Calculated properties

compound & case & theory & remark & Ga 1s XPS binding energy shift (initial-state approximation) referenced to the mean of all Ga sites in the defect-free film [eV] & initial-state Ga 1s core-level shift (CLS) from the same atom's binding energy in the pristine structure [eV] \\
\hline
amorphous InGaZnO$_{4}$ quenched at 3 K/ps & Ga atom (bonded to 4 O; 2.69 Å from the defect) at an O vacancy (charge +2; the missing O was bonded to 2 In, 1 Ga and 1 Zn; nearest metals In at 2.3 Å, Zn at 2.4 Å, In at 2.4 Å, Ga at 2.7 Å and Zn at 3.2 Å) & r2SCAN & not checked against measurements; a learned potential made the glass; without the cell's charged background, about 0.2 eV higher per unit of positive charge; with the core hole its sign may differ & 0.54 & 0.73 \\